Computed values

Cu2SeSO8 (Amm2, #38) / MACE-MPA-0 (machine-learned potential) (remark: doubtful: the cell and its end members may not have kept one structure) / mixing energy relative to CuSeO4 and CuSO4 in the Cmcm structure 5.091 meV/atom